Computed values

compound	system	method	remark	height z (z = 0 at the top heavy atom of the adsorbate-free surface) [Å]
hydroxylated bixbyite In2O3(111), with 3.4 bridging OH per nm²	F atom (in F5W; bonded to W; F-W 1.89 Å) of the adsorbed product of the step O-H* + WF6 → O-WF5* + HF, coverage 0.56 per nm²	r2SCAN+rVV10	the product may have lower forms	2.7
amorphous SiO2 with 4.1 F per nm²	N atom (bonded to 2 C and Hf; N-C 1.45 to 1.46 Å, N-Hf 2.09 Å) of intact adsorbed HfCp(NMe2)3, coverage 0.69 per nm²	r2SCAN+rVV10	one small patch, and a learned potential made the glass; the surface is metastable, as it has a lower form	3.5
clean β-Si3N4(0001) slab	Cl atom (bonded to Ta; Cl-Ta 2.30 Å) of intact adsorbed TaCl5, coverage 0.67 per nm²	r2SCAN+rVV10	the surface is metastable, as it has a lower form; partly dissociated, with a bond stretched by over 18%	3.9
clean W(110) surface	C atom (bonded to O and W, and to 3 W of the surface; C-O 1.27 Å, C-W 2.23 Å, C-surface W 2.08 to 2.65 Å) of intact adsorbed W(CO)6, coverage 0.88 per nm²	r2SCAN+rVV10	partly dissociated, with a bond stretched by over 18%; at best metastable, as a reacted form is lower	1.7
hydrogen-passivated Si(110) surface with one H per outermost Si atom	O atom (in HO4Ru; bonded to Ru, and to Si of the surface; O-Ru 2.05 Å, O-surface Si 1.61 Å; one of 2 alike) of reacted RuO4 (split into HO3Ru (with H from the slab, on Si) and O (on Si)), coverage 0.80 per nm²	r2SCAN+rVV10	other products may be lower	1.4
clean Ru(0001) surface	O atom (bonded to C and Ru; O-C 1.27 Å, O-Ru 2.05 Å) of intact adsorbed Ru(acac)3, coverage 0.63 per nm²	r2SCAN+rVV10	partly dissociated, with a bond stretched by over 18%	4.2
Si0.5Ge0.5(100)-p(2×2) (clean, asymmetric-dimer model)	F atom (bonded to Si of the surface; F-surface Si 1.60 Å; one of 2 alike) of reacted ClF3 (split into Cl (on Ge) and 3 × F (on Si)), coverage 0.82 per nm²	r2SCAN+rVV10	one random arrangement of the alloy; other products may be lower	1.0
bare, unpassivated (100) MgO	N atom (bonded to 2 C and Zr, and to Mg of the surface; N-C 1.46 Å, N-Zr 2.17 Å, N-surface Mg 2.29 Å; one of 2 alike) of intact adsorbed Zr(NMe2)4, coverage 0.71 per nm²	r2SCAN+rVV10	-	2.4